| crystal | system | theory | remark | orders of magnitude in uptake-rate ratio, TiN(100) over HfO2, at 250 °C |
|---|---|---|---|---|
| clean TiN(100) versus amorphous HfO2 with a surface OH density of 6.7 per nm² | initial uptake of MoO2Cl2 after the inhibitor butanal (100 Pa; a layer with a one-molecule gap in each cell wherever it stays), p_precursor = 10 Pa | transition-state theory on r2SCAN+rVV10 (no better than guessing on published processes) | this method missed its lab check on sticking probabilities; first steps on ideal surfaces, not a film's selectivity; one patch of a glass that a learned potential made; this approach missed its lab check on selectivity; uptake on HfO2 is rough | 0.0 |